Ti2CoCu intermetallic in No. 123, ε_[100] = -1%, uniaxial by revPBE -> N(E) within ~0.2 eV of EF 1.133 states/eV per atom, ⟨vF⟩ 2.767 10⁵ m/s
HfTi2C3 (hafnium titanium carbide) in No. 139 by r2SCAN -> N(E) within ~0.2 eV of EF 0.123 states/eV per atom
NiSi (nickel monosilicide) in No. 216 by RPBE -> N(E) within ~0.2 eV of EF 0.496 states/eV per atom, ⟨vF⟩ 8.267 10⁵ m/s
CaMn2PAs in No. 156, pressurized to 8 GPa by PBE (remark: doubtful) -> N(E) within ~0.2 eV of EF 0.519 states/eV per atom